First-principles data

ZrNiSi3 in Cmmm, #65 by PBEsol -> min. optical phonon freq. at Γ (imag. as negative) 83.08 cm^-1
Al7P2As3Sb2 in R3m, #160 by PET-MAD-S 1.6+D3(BJ) (machine-learned potential) -> min. optical phonon freq. at Γ (imag. as negative) 36.41 cm^-1